According to r²SCAN+D3(BJ)-ATM+SOC, the (10-11) surface of BaCa2P2 [P-3m1] (7.2 Å film) has an ionization potential (IP) of 3.46 eV.
At the rVV10 level, a Cl substitutional on S (Cl_S) in orthorhombic AgHS [Aem2, No. 39] (1/8 substitution) shows a lattice parameter a of 4.204 Å, a lattice parameter b of 8.528 Å, a length of lattice vector c of 6.183 Å, a mean dopant–nearest-neighbour distance of 2.333 Å and a ΔV/V (per-atom volumes) of -1.981 %.
According to r²SCAN, a (10-11)-oriented rhombohedral Ni6Nb2Ta5 surface [R-3m, No. 166] (4.2 Å thick) has an average nearest-neighbor distance of 2.477 Å, a slab thickness d between the centres of the outermost atoms of 3.349 Å and a shortest interatomic distance of 2.361 Å.
At the r²SCAN level, triclinic MnAgLi2Cl6 [P1, No. 1] shows a theoretical largest eigenvalue gap in the neighborhood of the Fermi level of 1.543 eV and a theoretical electronic gap between occupied and empty levels of 0.000 eV.
At the vdW-DF2 level, a (10-11)-oriented trigonal Zn2LaAs2 surface [P-3m1, No. 164] (9.7 Å thick) (remark: doubtful: it includes the strain energy of another functional's geometry) shows an E_surf of 0.45 J/m^2.
According to PET-OMAD-S (machine-learned potential), monoclinic Mg12S10TeSe [C2, No. 5] has a G_VRH of 15.89 GPa, a Young's modulus (Voigt–Reuss–Hill average) of 43.33 GPa, a maximum phonon frequency at Γ (simulation cell) of 360.2 cm⁻¹, a ΔH_mix relative to Mg6S5Se (C222) and Mg6S5Te (C222) of 0.895 meV atom⁻¹, a Poisson's ratio (Voigt–Reuss–Hill average) of 0.363 and a vL (polycrystal) of 5.550 km/s.
At the PBEsol level, a Zn substitutional on Cd (Zn_Cd) in monoclinic MnCd2SbO6 [C2/m, No. 12] (1/8 substitution) (remark: not the ground state) shows a ΔE_sub of -0.27 eV.
At the LDA level, hexagonal Al6Ga2Co [P-62m, No. 189] shows a DOS within ~0.2 eV of EF of 0.266 states/eV per atom.
According to PBEsol, monoclinic YbH2O2Cl [P21/m, No. 11] has a theoretical E_gap of 0.00 eV.
At the HSE06 level, As substituting for Si in Mg3Y3PtSi2 [P31m] (1 in 12) shows a ΔE_sub of -1.43 eV.
According to HSE06, Cd2HgS3 [P63mc] has a theoretical largest eigenvalue gap in the neighborhood of the Fermi level of 1.443 eV and a theoretical electronic gap between occupied and empty levels of 1.443 eV.
According to r²SCAN+D3(BJ)-ATM, the (010) surface of Sr2PdO4 [Pbam] (14.6 Å film) has an electron affinity of 3.05 eV.
According to PBEsol, a (111)-oriented cubic PdFr2Br6 surface [Fm-3m, No. 225] (6.2 Å thick) has a theoretical E_gap of 1.12 eV.
According to LDA, hexagonal BiCuSr [P63/mmc, No. 194] (remark: doubtful: it includes the strain energy of another functional's geometry) has a formation energy from the elements of -0.54 eV/atom.
According to r²SCAN+SOC, a (001)-oriented orthorhombic AuPd2La surface [Pmma, No. 51] (20.5 Å thick) (remark: doubtful: it includes the strain energy of another functional's geometry) has an E_surf of 1.07 J/m^2.
At the r²SCAN level, hexagonal Pt2Ir3La [P6/mmm, No. 191] shows a lattice parameter a of 5.365 Å and a length of lattice vector c of 4.346 Å.
According to r²SCAN+SOC, I substituting for Br (site 2 of 2) in Tl2InBiBr6 [R3] (1 in 18) has a theoretical largest eigenvalue gap in the neighborhood of the Fermi level of 0.549 eV and a theoretical electronic gap between occupied and empty levels of 0.549 eV.
According to MACE-MPA-0 (machine-learned potential), WCo8 [I4/mmm] has a cell volume per atom of 11.2 A^3/atom.
At the WC level, a (110)-oriented tetragonal AlRh2Mg surface [P4/mmm, No. 123] (4.2 Å thick) shows a work function of 4.29 eV.
At the PBEsol level, a (100)-oriented tetragonal MoNb5Ti2 surface [I4/mmm, No. 139] (6.8 Å thick) shows a DOS within ~0.2 eV of EF of 1.361 states/eV per atom.
According to HSE06, rhombohedral SnPbAg2Cl6 [R3, No. 146] has a theoretical largest eigenvalue gap in the neighborhood of the Fermi level of 4.056 eV and a theoretical electronic gap between occupied and empty levels of 4.056 eV.
According to HSE06+D3(BJ), a neutral Sn-on-Hf antisite (site 2 of 2) in Hf2TiSnS8 [P3m1] (36-atom cell, from the pure elements) (remark: doubtful: it includes the strain energy of another functional's geometry) has a ΔEf of 4.29 eV.
According to OFR2, a (11-20) film of MgZn2P2 (about 8 Å thick (on the ordered crystal's own axes), with Cd for the outermost Zn) has an ionization potential (IP) of 4.32 eV.
According to r²SCAN+D3(BJ)-ATM, a P substitutional on O (P_O) (site 2 of 4) in carlfriesite (CaTe3O8) (1/16 substitution) has a ΔE_sub of 4.37 eV.